## the Σ59 (553)[1-10] symmetric tilt grain boundary in fcc Cu, pulled along its normal at 0 K with the lateral lattice held, 50-site bicrystal 2.5 Å across at its narrowest with boundaries 12 Å apart, 450 eV cutoff
PBEsol results
remark: not checked against measurements; usually a few % past an instability
peak normal stress σ_max in an ab initio tensile test: 19.2 GPa

## cubic C (space group No. 227), Mg_{C}-Si_{C} associate, charge -1, spin 1/2, about Cs symmetry, nucleus: C with 3 C at 1.45 to 1.53 Å and 1 Mg at 1.83 Å, 2.3 Å from the atom with the most spin
HSE06 results
isotropic ¹³C hyperfine coupling constant: 125 MHz
b(¹³C) (where A∥ = a + 2b): 35.9 MHz
net unpaired spin inside the atomic Voronoi polyhedron: 0.286 electrons
atomic s spin population ρ_s (PAW sphere): 0.023 electrons
p-projected spin magnetization within the atom's PAW sphere: 0.193 electrons

## hexagonal GeO₂, Sᵢ center, minimum-energy geometry along the jump path
r2SCAN results
remark: a rival form or path lies close; not checked against measurements
Ω_rel for q = +2 with E_F at the valence-band maximum: 18.9 Å³
relaxation volume ΔV_rel of the +2 charge state, Fermi energy at the conduction band edge: 32.3 Å³

## 6-atom Zn cluster on bare β-Si₃N₄(0001), lowest-energy isomer identified, without surface reaction
rev-vdW-DF2 results
remark: the same calculation in r2SCAN+rVV10 missed its lab check; the intact adatom is only metastable; the surface is metastable, as it has a lower form; the flat form isn't level
energy gain per atom on clustering of isolated adatoms (positive if clustering is favourable): 0.11 eV
adatom detachment energy (one atom, final state an isolated adatom): -0.07 eV

## amorphous ZrO₂/amorphous Al₂O₃ heterostructure, Zr atom (bonded to 6 O at 2.01 to 2.18 Å; 2.7 Å from the defect's centre; 3.0 Å into the amorphous ZrO2 from the interface) at interstitial H (charge +1; 4.1 Å into the amorphous ZrO2 from the interface) in a stack
r2SCAN ΔSCF on HSE06 geometries results
remark: atoms' shifts narrowly missed their lab check; one small model of the interface
Zr 3d binding energy shift relative to the average inside the defect-free amorphous ZrO₂: 0.11 eV

## cubic O₃Y₂, F_{O}-F_{O} associate, charge 0, atom: F with 4 Y at 2.28 to 2.56 Å, 1 F at 2.48 Å and 3 O at 2.77 to 2.88 Å, part of the defect
HSE06 ΔSCF on r2SCAN geometries results
remark: such values missed their lab check, which had only other elements
F 1s binding energy minus that of fluorine substituting for oxygen in charge state +1: -0.56 eV

## amorphous SiO₂ surface with 4.1 OH nm⁻², etch step (*O)2Si(OH)2 + HF(g) + HF(g) → (*O)SiF(OH)2 + *OH + HF(g) (HF breaking the Si-O back bond, with a second HF as the proton's relay), initial first coordination shell of one Si: four O neighbors at 1.60, 1.63, 1.64, 1.64 Å, in-plane cell area 1.45 nm²
ωB97M-V//r2SCAN+rVV10 with a CCSD(T) cluster correction results
remark: not checked against measurements; one patch of a glass that a learned potential made; one site of one small amorphous model; the surface is metastable, as it has a lower form
pre-reaction coadsorption energy of both molecules, negative when bound: -1.32 eV
reaction energy from the separated reactants to the separated products: -0.39 eV
ΔE_rxn (separated reactants → adsorbed products, before desorption): -0.65 eV

## H-passivated 4H-SiC(0001̄), one H per surface C, after H→Cl exchange of 6.1 atoms per nm², lateral cell area of 0.98 nm²
r2SCAN+rVV10 results
remark: on the hexagonally stacked one of this polytype's two terraces; this method missed its lab check on level shifts
energy of the highest occupied electronic state in the slab's upper half, with the vacuum level at zero: -6.03 eV
lowest unoccupied state in the upper half of the slab, referenced to the vacuum level: -3.25 eV

## gaseous CoCp(SMe2), name: (cyclopentadienyl)(dimethyl sulfide)cobalt
ωB97M-V//ωB97X-D3(BJ) results
change in cation energy upon geometry optimization from the neutral structure: -0.10 eV

## [Y(C₆H₆O₇)(H₂O)₅]⁺ dissolved in water, square antiprismatic, singlet, ligand bound by 1 alcohol OH and 2 carboxyl O, protonated at carboxyl O and coordinated alcohol O; ligand, in any protonation state: citrate
B3LYP-D4/C-PCM with no outer waters results
length of the O–H bond to the most positive H atom: 0.971 Å
ZPVE: 656.7 kJ/mol
coordination number of yttrium: 8

## Zn interstitial in a-Zn₂SiO₄, averaged over the lowest-energy site in each cell
r2SCAN+rVV10 on r2SCAN geometries results
remark: not checked against measurements; a learned potential made the glass; charge or spin leaves the guest in some cells; a charge between them is left out, as it didn't stay on the guest
(2+/0) transition level above the valence band: 2.17 eV

## amorphous In-Ga-Zn oxide (In:Ga:Zn = 3:1:1), Zn atom (bonded to 3 O; to 4 O without the defect; 3.44 Å from the defect) at an O vacancy holding two H (charge +2; as one H on metal and a hydroxyl; the missing O was bonded to 2 In and 1 Ga; nearest metals Ga at 1.7 Å, In at 2.3 Å, In at 2.9 Å, In at 3.3 Å and Zn at 3.4 Å)
LAK on r2SCAN geometries results
remark: such values missed their lab check; a learned potential made the glass; includes a lasting rearrangement of the glass
QCC C_Q for Zn-67: 47.2 MHz

## hexagonal Zr (space group No. 194), diffusion of interstitial B
r2SCAN results
remark: this method missed its lab check on diffusivities
classical energy barrier to three-dimensional migration (no ZPE): 1.65 eV
ZPE-corrected migration barrier for 3D diffusion: 1.62 eV

## Rh(CH₂CHCH₂)₃(ads) on Rh(100)
r2SCAN+rVV10//rev-vdW-DF2 results
remark: the same calculation in rev-vdW-DF2 missed its lab check on binding energies; a bond is so stretched that an adsorbate may be little more than its pieces
harmonic ΔG_ads at 200 °C, 10 Pa: -3.68 eV
harmonic ΔG_ads at 300 °C, 10 Pa: -3.39 eV
harmonic ΔG_ads at 400 °C, 10 Pa: -3.11 eV

## amorphous In-Ga oxide (In:Ga = 1:2), Ga atom (bonded to 5 O; 2.39 Å from the defect) at an O vacancy holding two H (charge +2; as one H on metal and a hydroxyl; the missing O was bonded to 2 In and 1 Ga; nearest metals Ga at 1.9 Å, In at 2.7 Å, Ga at 3.0 Å, Ga at 3.2 Å and In at 3.4 Å)
r2SCAN results
remark: not checked against measurements; a learned potential made the glass; without the cell's charged background, about 0.2 eV higher per unit of positive charge; with the core hole its sign may differ
Ga 1s binding energy shift in the initial-state approximation, relative to the Ga mean in the pristine film: 0.32 eV
initial-state ΔBE(Ga 1s) vs. the same atom without the defect: 0.77 eV

## the reaction SiH3N(CH3)2* → SiH2N(CH3)2* + H* on Si-terminated C54-TiSi2(111) precovered with 5.9 I per nm², 1.36 nm² cell
harmonic transition-state theory on r2SCAN+rVV10//rev-vdW-DF2 results
remark: the same calculation in rev-vdW-DF2 missed its lab check on clean surfaces' barriers; an adsorbed state may be short-lived; the layer has a lower arrangement that the search missed; the saddle has no imaginary mode on a rigid slab; the surface itself rearranges; may be too fast, as any rise to the separated fragments isn't counted
log10(k_f/s⁻¹) at 200 °C: 1.6
log10(k_f/s⁻¹) at 300 °C: 3.0
log10(k_f/s⁻¹) at 400 °C: 3.9